First-principles data

## SrAl2TiO6 in P4/mmm
GGA-PBEsol results
mean electron effective mass: 0.88 electron masses

## NbTaLi2O6 in R3, +1.6% biaxial strain in the (0001) plane
LDA results
remark: doubtful
mean electron effective mass: 1.14 electron masses